DFT results

Within PBE0-D3(BJ)/SMD//B3LYP-D4, the aqueous cleavage of the Si-Cl bond of SiCl(OH)2-Cl by OH⁻ (3 further explicit waters, etchant at 1 mol/L, direct path with no adduct) (remark: this method missed its lab check; the change with temperature is unreliable) is found to have a log10 of the Eyring rate per bond in s⁻¹ (80 °C, 1 mol/L of etchant) of 4.7.
Within PBE0-D3(BJ)/SMD//B3LYP-D4, Si–H bond scission by HF(aq) in the SiH2(GeH3)–H cluster model of SiGe (associative pathway, 3 additional explicit waters, etchant concentration 1 mol/L) (remark: this method missed its lab check; the change with temperature is unreliable) is found to have a log10 of the Eyring rate per bond in s⁻¹ (80 °C, 1 mol/L of etchant) of 0.3.
Within LC-ωPBE-D3(BJ)/SMD//B3LYP-D4, Si-O scission by HF2⁻ (aqueous, HSQ cluster model SiH(OH)2-OSiH3) (associative pathway, 3 additional explicit waters, etchant concentration 1 mol/L) (remark: this method missed its lab check; the change with temperature is unreliable) is found to have a log10 of the Eyring rate per bond in s⁻¹ (80 °C, 1 mol/L of etchant) of 4.6.
Within LC-ωPBE-D3(BJ)/SMD//B3LYP-D4, F⁻-induced Y–O bond scission in the Y2O3 model cluster YCl2(H2O)-OY(OH)2(H2O) in water (3 added explicit waters, c(etchant) = 1 mol/L, via initial addition of the new group to the metal) (remark: this method missed its lab check; the change with temperature is unreliable; the metal has fewer neighbors than in many solids, so may react far more easily than its film; the metal may hold too few waters; ωB97M-V's barriers on metals are below measured ones; forms with a further bridge, which can be much lower, were left out) is found to have a log10 of the Eyring rate per bond in s⁻¹ (80 °C, 1 mol/L of etchant) of 5.8.
the Si-N cleavage reaction in silicon nitride wet etching by aqueous OH⁻ (model cluster SiF3-N(SiH3)2) (associative pathway, 3 additional explicit waters, etchant concentration 1 mol/L) was studied in ωB97M-V/C-PCM//B3LYP-D4 (remark: this method missed its lab check; the change with temperature is unreliable; ωB97M-V's Si-N barriers are far below those from measured etch rates), where its log10 of the Eyring rate per bond in s⁻¹ (80 °C, 1 mol/L of etchant) equals 0.1.
the aqueous cleavage of the B-O bond of B(OH)2-OPO(OH)2 (a cluster model of borophosphosilicate glass) by F⁻ (associative pathway, 3 additional explicit waters, etchant concentration 1 mol/L) was studied in PBE0-D3(BJ)/SMD//B3LYP-D4 (remark: this method missed its lab check; the change with temperature is unreliable), where its log10 of the Eyring rate per bond in s⁻¹ (80 °C, 1 mol/L of etchant) equals 7.7.
water-induced Si–Si bond scission in the Si(OH)3-SiH3 cluster model of silicon in aqueous solution (4 additional explicit water molecules, pure water, associative mechanism) was studied in ωB97M-V/C-PCM//B3LYP-D4 (remark: this method missed its lab check; the change with temperature is unreliable), where its log10 of the Eyring rate per bond in s⁻¹ (80 °C, in pure water) equals -3.1 and its log10 of the Eyring rate per bond in s⁻¹ (160 °C, in pure water) equals -1.9.
Within ωB97M-V/C-PCM//B3LYP-D4, Ti silicate Ti-O scission by HF2⁻ (Ti(OH)3-OSi(OH)3 cluster, aqueous phase) (3 added explicit waters, c(etchant) = 1 mol/L, via initial addition of the new group to the metal) (remark: this method missed its lab check; the change with temperature is unreliable; the metal has fewer neighbors than in many solids, so may react far more easily than its film; the metal may hold too few waters; ωB97M-V's barriers on metals are below measured ones; forms with a further bridge, which can be much lower, were left out) is found to have a log10 of the Eyring rate per bond in s⁻¹ (80 °C, 1 mol/L of etchant) of 4.8.